- Ti₄CN₃ in No. 65: RPBE density of states within about 0.4 eV of the Fermi energy 0.372 states/eV per atom
- Nb2CAs MAX phase in P63/mmc, N substituting for C, 25% N: SCAN density of states within about 0.4 eV of the Fermi energy 0.383 states/eV per atom
- Au₃Ag₃Sn₂ in No. 187, neutral Au monovacancy, supercell of 24 atoms: PBEsol density of states within about 0.4 eV of the Fermi energy 0.296 states/eV per atom
- Si₃C in No. 115, P-on-Si substitution (next to 4 Si), 3.33% P-doped, under +1.2% (001) epitaxial strain: LDA density of states within about 0.4 eV of the Fermi energy 0.082 states/eV per atom